Computed values

Calculations on Si4GeC3 [P-43m] with DFT-r2SCAN (remark: doubtful) yield a mean density of states in a window of roughly ±0.4 eV centred on EF of 0.078 states/eV per atom. With PET-MAD-S 1.6 (machine-learned potential), we obtain for Ga2AlAsSb2 [Imm2] a formation enthalpy of -0.31 eV/atom.